Computed values

Formula & Case & Functional & Remark & Result \\
\hline
methylated amorphous SiO2 (a model of SiOCH), with 2.8 Si-CH3 and 1.4 OH per nm² & bis(ethylcyclopentadienyl)manganese adsorbed, 1.45 nm² cell & r2SCAN+rVV10 & includes a change of spin, on which the methods differ by about 1 eV; one patch of a glass that a learned potential made; the slab may have a lower form & d$_{min}$(C_molecule–H_surface) 2.19 Å; Bader net charge of the adsorbate 0.04 e \\
a-Si$_3$N$_4$ with an areal density of 4.3 per nm² for NH$_2$ and 4.3 per nm² for NH & bis(ethylcyclopentadienyl)ruthenium adsorbed on a full inhibitor layer of 1,2-ethanedithiol (bound by ethanedithiol + NH2* → C2H5S2* + NH3; 3.4 per nm²), less one molecule per cell,, 1.16 nm² supercell & r2SCAN+rVV10 & one patch of a glass that a learned potential made; the reference layer relaxed to a lower form; the slab has a lower form & d$_{min}$(C_molecule–H_surface) 2.45 Å; vertical distance of the precursor's Ru above the undisturbed layer's highest heavy atom 1.8 Å; Bader net charge of the adsorbate -0.02 e \\